DFT results

At the r²SCAN+rVV10 with HSE06 band edges level, the tetragonal Si3Ge(112) [diamond structure (110)]/tetragonal SnO(001) heterojunction, lattice match 2 shows an E_v(Si3Ge) - E_v(SnO) of -0.0953 eV and an E_c(Si3Ge) - E_c(SnO) of 0.488 eV.